DFT results

Within r2SCAN meta-GGA, the Co8 Ge1 Y3 (10-12) surface in P6_3/mmc is found to have an E_vac − EF of 3.4 eV.
Within r2SCAN+rVV10, BaLa3SbTe3 in P4/mmm is found to have a surface energy of the most stable facet and termination of 0.44 J/m2 and a work function of the most stable termination of the lowest-energy surface of 1.98 eV.